Simulation summary

## Pb3Zn2S5 (010) (space group C2/m), film 4.1 angstroms in thickness
rev-vdW-DF2 results
EA: 3.82 eV

## chalcopyrite CuGaSe2 (space group I-42d), Fe substituting for Ga, 1 in 8
PBEsol results
remark: doubtful: the moment doesn't fit the electron count, so bands are partly filled on this k-mesh
total spin magnetic moment of the cell: 4.188 μB
largest local magnetic moment (spin contribution): 3.154 μB

## Sr2Pt3GaSi4 (space group C222), germanium-on-silicon substitution (Ge_Si) (site 1 of 3), site fraction 1/12
LAK results
density of states N(E) averaged over approximately E_F ± 0.4 eV: 0.343 states/eV per atom

## TaNiCu (space group P-6m2)
PBEsol results
elastic stiffness constant C13: 120.3 GPa
elastic stiffness constant C33: 395.6 GPa
elastic stiffness constant C44: 56.70 GPa
ν_VRH: 0.335
aggregate compressional wave velocity V_P: 4.983 km/s
polycrystalline transverse sound velocity: 2.482 km/s

## Mn6Co6WGe5 (space group P-62m), far pair
PBEsol results
density of states N(E) averaged over approximately E_F ± 0.4 eV: 0.887 states/eV per atom
spin polarisation of the electronic states near the Fermi level: -16.80 %
largest local magnetic moment (spin contribution): 2.206 μB

## Ba2CuO4 (001) (space group I4/mmm), film 6.4 angstroms in thickness
r²SCAN results
surface energy per unit area: 0.39 J/m2

## SrPd2Al (10-10) (space group R-3m), film 10.0 angstroms in thickness
optPBE-vdW results
remark: doubtful
density of states N(E) averaged over approximately E_F ± 0.2 eV: 0.505 states/eV per atom

## TiIrPt2 (space group P4/mmm), Ni substituting for Pt, 1 in 16
HSE06 results
density of states N(E) averaged over approximately E_F ± 0.4 eV: 0.407 states/eV per atom

## D022 NbAl3, vanadium-on-aluminum substitution (site 2 of 2), site fraction 1/27
HSE06 results
remark: doubtful: it includes the strain energy of another functional's geometry
energy of substitution: 1.20 eV

## GaB2P2Sb (11-20) (space group P3m1), film 3.6 angstroms in thickness
HSE06 results
EA: 3.78 eV

## BaPd2Au (10-10) (space group R-3m), film 8.0 angstroms in thickness
r2SCAN+SOC results
electron work function: 3.64 eV

## SrMgAg2In2 (11-20) (space group P-3m1), film 9.4 angstroms in thickness
HSE06 results
remark: doubtful: it includes the strain energy of another functional's geometry
surface energy per unit area: 0.73 J/m2